Computed values

Compound & Symmetry & System & Theory & Calculated band gap [eV] \\
\hline
ordered W$_{0.5}$Mo$_{0.5}$Al$_{5}$ & P312, #149 & -0.75% uniaxial strain along [1-100] & LDA & 0.00 \\